Simulation summary

Q: What does harmonic transition-state theory on RPBE//rev-vdW-DF2 give for the reaction Rh(acac)(cod)* + O* → Rh(cod)* + CH3C(O)2CHC(CH3)O* on Rh(111) (acac: acetylacetonate, cod: 1,5-cyclooctadiene) (remark: the saddle is only one stage's, and another may be higher; DFT didn't follow the whole path)?
A: The lg(k_f/s⁻¹) at 200 °C, site-normalised, unit coverages is 0.8, the lg(k_f/s⁻¹) at 300 °C, site-normalised, unit coverages is 2.9, the lg(k_f/s⁻¹) at 400 °C, site-normalised, unit coverages is 4.5 and the 300 °C reverse rate constant per site at unit coverages, log10(k/s⁻¹) is 4.3.

Q: What does r2SCAN+rVV10 give for a free-standing (110) film of 8 cation layers cut from polar orthorhombic (Pca21) Hf0.5Zr0.5O2 (polar axis c, Hf and Zr in alternate planes, at +3% biaxial strain, bare) (remark: not checked against measurements; the k-mesh can miss a band edge)?
A: The electron affinity from the bulk CBM, averaged over both surfaces is 1.67 eV.

Q: What does rev-vdW-DF2 give for SiF₃(ads) on NiSi(111) with Ni/Si termination?
A: The d_min(Si_ads-Si_surf) is 2.34 angstrom and the longest intra-adsorbate F-Si bond length is 1.60 angstrom.

Task: estimate the r2SCAN meta-GGA result for C on N's site next to Ge on Si's site in beta-Si3N4 [P63/m] (charge -1, on the N site with 3 Si at 1.73 to 1.74 Å) (remark: such values missed their lab check).
Answer: N 1s E_B(defective) − E_B(pristine) in the initial-state picture for an atom 3.7 Å from the defect centre -0.64 eV

Task: estimate the ωB97M-V//ωB97X-D3(BJ) result for the gas-phase dissociation BiH2⁺ → BiH + H⁺ (remark: not checked against measurements).
Answer: dissociation energy D_0 7.45 eV

Task: estimate the ωB97M-V//ωB97X-D3(BJ) result for the gas-phase dissociation PhCF3 → C7H4F3 (SMILES FC(F)(F)c1[c]cccc1) + H (parent molecule: trifluoromethylbenzene) (remark: not checked against measurements).
Answer: bond dissociation energy (BDE) at 0 K 4.89 eV

Task: estimate the r2SCAN+rVV10 result for the etch step (*O)SiF3 + H2O(g) → *OH + SiF3(OH)(g) (H2O breaking the last Si-O back bond; once the site has reacted with 2 HF) on amorphous SiO2 with 4.1 OH per nm² (at a site where one Si atom starts bonded to F at 1.57, F at 1.57, F at 1.57, O at 1.59 Å, 1.45 nm² cell) (remark: one patch of a glass that a learned potential made; one site of one small amorphous model; the surface is metastable, as it has a lower form).
Answer: change in zero-point energy from the adsorbed state to the transition state -0.09 eV, zero-point vibrational energy correction to the TS energy, with separated reactants as the zero of energy 0.02 eV, ZPE correction to E_ads before reaction 0.11 eV and zero-point energy correction to the reaction energy, from separated reactants to separated products 0.03 eV

Task: estimate the r2SCAN-D4//ωB97X-D3(BJ) result for the gas-phase electron-impact dissociative ionization e + YCl₃(NH₃) → YCl₂(NH₃)⁺ + Cl + 2e (remark: not checked against measurements).
Answer: 0 K thermochemical limit for the reaction 11.22 eV

Q: What does r2SCAN-D4//PBE0-D3(BJ) give for the gas-phase reaction Ga(CF3)3 → Ga(CF3)2 + CF3 (remark: not checked against measurements)?
A: The bond dissociation energy at 298 K (as an enthalpy) is 261.6 kJ mol⁻¹.

Q: What does harmonic transition-state theory on RPBE//rev-vdW-DF2 give for the dissociation of adsorbed SiCl₃F into adsorbed SiCl₃ and F on the Co/Si-terminated CoSi(100) surface (remark: DFT didn't follow the whole path)?
A: The 300 °C reverse rate constant per site at unit coverages, log10(k/s⁻¹) is 2.7 and the common logarithm of the reaction probability per molecule striking the surface from the gas at 300 °C is -10.8.

Q: What does a mean-field microkinetic model on RPBE//rev-vdW-DF2 (worse than guessing on published processes) give for the thermal ALD cycle MoCl₄ → purge → SiH₃N(CH₃)₂ → purge for MoSi₂ on Si-terminated MoSi₂(112) of the tetragonal phase (doses: 10 Pa for 2 s then 100 Pa for 10 s, with 5 s purges) (remark: this model missed its lab check; some by-products' volatility is assumed; saturation is unsure, as dense layers rebuild the surface; etching; that may be false, as this functional puts deposition too far uphill; etching may be this functional's error)?
A: The net Mo gain per ALD cycle at a substrate temperature of 400 °C is -0.18 atoms/nm² and the net Si gain per ALD cycle at a substrate temperature of 400 °C is -0.36 atoms/nm².

Q: What does DFT-LDA give for 1L-NbOCl₂ in the NbOI₂-type phase (at +2% strain along the halogen-bridged axis with the other axis held, in a form with the cell's two metals shifted opposite ways, on the polar form's lattice) (remark: not checked against measurements)?
A: The E_rel (reference: polar structure) is 1.78 meV per 8-atom cell.

Q: What does transition-state theory on rev-vdW-DF2//r2SCAN+rVV10 give for the reaction O-H* + Ru(tmm)(CO)3 → O-Ru(CO)3(tmm·H)* (Ru(tmm)(CO)3 = tricarbonyl(trimethylenemethane)ruthenium) at a full inhibitor layer of acetic acid (bound by AcOH + OH* → C2H3O2* + H2O; 4.5 per nm²), less one molecule per cell, on hydroxylated monoclinic ZrO2(-111), with 4.5 bridging OH per nm² (1.33 nm² cell, gas at 10 Pa) (remark: not checked against measurements; the product can fall back, so it assumes a further step that takes 1 s; with estimated vibrations)?
A: The base-10 logarithm of the per-site net rate in s⁻¹ at 150 °C, assuming no competing reactions is -18.8, the base-10 logarithm of the per-site net rate in s⁻¹ at 250 °C, assuming no competing reactions is -17.8 and the base-10 logarithm of the per-site net rate in s⁻¹ at 350 °C, assuming no competing reactions is -17.1.

Q: What does dielectric-dependent range-separated hybrid r2SCAN give for substitutional Nb on the W site in freestanding WSi₂N₄ monolayer?
A: The charge state with the lowest formation energy at midgap E_F is -1 e, the upper end of the range of stable charges is 0.00 e and the lowest accessible stable charge state q is -1 e.

Task: estimate the rev-vdW-DF2 result for the surface reaction (CH₃)₃CNH₂(a) → (CH₃)₃CNH(a) + H(a) on the N termination of ε-TaN(10-11) (remark: not checked against measurements).
Answer: energy change of the surface reaction, each species adsorbed on its own -1.09 eV

Q: What does PBE0-D3(BJ)/SMD//B3LYP-D4 give for Si–O bond cleavage in Si(OH)₃-OSiH₃ (a cluster model of SiO₂) by HCl in aqueous solution (microsolvated by 3 additional H2O, c(preassociated etchant) = 1 mol/L, associative path) (remark: this method missed its lab check)?
A: The free energy of activation ΔG_act (25 °C, max. rise from reactants or any prior minimum) is 93.4 kJ mol⁻¹ and the base-10 logarithm of the per-bond Eyring rate in s⁻¹ at 25 °C and a pre-associated etchant concentration of 1 mol L⁻¹ is -3.6.